Simulation summary

formula & system & functional & remark & result \\
\hline
single Li atom on a freestanding h-BN monolayer with a tetravacancy made by removing one boron atom and its three nearest neighbours & - & r2SCAN+rVV10 & not checked against measurements; the atom falls into the opening, which then holds it; leaving the opening costs more & penetration barrier through the sheet from the landing site 0.00 eV \\
atomic Ru adlayer on ruthenium (0001) & slab cell with a surface area of 1.02 nm² & r2SCAN+rVV10//rev-vdW-DF2 & not checked against measurements; lies above a mixture of thinner and denser layers in rev-vdW-DF2 & mean formation energy per adsorbate under Ru-rich conditions (μ_Ru of the bulk solid) at 3.9 nm⁻² 1.04 eV; mean formation energy per adsorbate under Ru-rich conditions (μ_Ru of the bulk solid) at 5.9 nm⁻² 0.83 eV; mean formation energy per adsorbate under Ru-rich conditions (μ_Ru of the bulk solid) at 7.9 nm⁻² 0.58 eV; mean formation energy per adsorbate under Ru-rich conditions (μ_Ru of the bulk solid) at 9.8 nm⁻² 0.51 eV; mean formation energy per adsorbate under Ru-rich conditions (μ_Ru of the bulk solid) at 11.8 nm⁻² 0.35 eV; mean formation energy per adsorbate under Ru-rich conditions (μ_Ru of the bulk solid) at 13.8 nm⁻² 0.22 eV \\